Computed values

- Mn2Ni3 (space group R-3m), -2.4% biaxial strain in the (10-10) plane: PBEsol+DMFT largest lasting moment of a d shell in the paramagnet 0.570 μB, largest instantaneous moment of a d shell 2.110 μB, mass enhancement of the quasiparticles 1.761
- orthorhombic dicobalt germanide (space group Pnma, #62), +1.6% uniaxial strain along [010]: PBEsol+DMFT largest lasting moment of a d shell in the paramagnet 0.363 μB, largest instantaneous moment of a d shell 1.441 μB, mass enhancement of the quasiparticles 1.671
- cubic NiAlGe (space group F-43m, #216): PBEsol+DMFT largest lasting moment of a d shell in the paramagnet 0.036 μB, largest instantaneous moment of a d shell 0.945 μB, mass enhancement of the quasiparticles 1.059
- monoclinic Zr2TiWN4 (space group C2/m, #12), -1.5% biaxial strain in the (100) plane: PBEsol+DMFT largest lasting moment of a d shell in the paramagnet 0.060 μB, largest instantaneous moment of a d shell 1.383 μB, mass enhancement of the quasiparticles 1.037
- tetragonal triiron boride (space group I-42m, #121), +3% biaxial strain in the (001) plane: PBEsol+DMFT largest lasting moment of a d shell in the paramagnet 1.285 μB, largest instantaneous moment of a d shell 2.115 μB, mass enhancement of the quasiparticles 2.609
- cubic Pb2FeMoO6 (space group Fm-3m, #225), on the lattice of Ba2FeMoO6: PBEsol+DMFT largest lasting moment of a d shell in the paramagnet 4.748 μB, largest instantaneous moment of a d shell 4.773 μB
- cubic Rb2LiRhF6 (space group Fm-3m, #225): PBEsol+DMFT largest lasting moment of a d shell in the paramagnet 0.000 μB, largest instantaneous moment of a d shell 0.790 μB
- monoclinic LaScPd2InGa (space group P2/m, #10): PBEsol+DMFT largest lasting moment of a d shell in the paramagnet 0.001 μB, largest instantaneous moment of a d shell 0.750 μB, mass enhancement of the quasiparticles 1.005
- triclinic CuMnCl3I (space group P1, #1): PBEsol+DMFT largest lasting moment of a d shell in the paramagnet 4.081 μB, largest instantaneous moment of a d shell 4.164 μB
- L21 Ni2CuSn: PBEsol+DMFT largest lasting moment of a d shell in the paramagnet 0.059 μB, largest instantaneous moment of a d shell 0.932 μB, mass enhancement of the quasiparticles 1.269
- tetragonal V6ON5 (space group I4/mmm, #139): PBEsol+DMFT largest lasting moment of a d shell in the paramagnet 0.284 μB, largest instantaneous moment of a d shell 1.737 μB, mass enhancement of the quasiparticles 1.347
- rhombohedral NiGaSi2O6 (space group R3, #146): PBEsol+DMFT largest lasting moment of a d shell in the paramagnet 0.973 μB, largest instantaneous moment of a d shell 1.013 μB